Computed values

| crystal | case | functional | remark | isotropic part of the ⁶⁷Zn hyperfine interaction [MHz] | ⁶⁷Zn HFC tensor principal value of least magnitude [MHz] | ⁶⁷Zn hyperfine principal value (intermediate in magnitude) [MHz] | principal ⁶⁷Zn hyperfine coupling constant of largest magnitude [MHz] |
|---|---|---|---|---|---|---|---|
| InGaZnO4 in the amorphous state | Zn atom (neighbours O at 1.99, 1.99, 1.99 and 2.00 Å; nearest metal Zn at 2.81 Å; 4.59 Å from the defect) at an O vacancy (charge +1; the missing O was bonded to 1 In, 1 Ga and 2 Zn; nearest metals Ga at 1.9 Å, Zn at 2.3 Å, In at 2.4 Å, Zn at 2.4 Å and In at 3.6 Å) | DFT-r2SCAN | not checked against measurements; a learned potential made the glass; it may ionize in a larger cell; the isotropic part lacks core polarization; this form is never the stable one in HSE06 | 20.3 | 19.5 | 19.7 | 21.7 |